DFT results

With r²SCAN, we obtain for O vacancy with added S near the amorphous Al2O3/amorphous SiO2 interface (0.6 Å into the amorphous Al2O3 from interface 1) (remark: one site in one model; a metastable level in HSE06; the glass itself may hold the carrier; includes a wider rearrangement of the stack; its depth differs with its charge; the same calculation in HSE06 missed its lab check) a (+2/+1) charge transition level above the VBM of amorphous Al2O3 of 0.33 eV.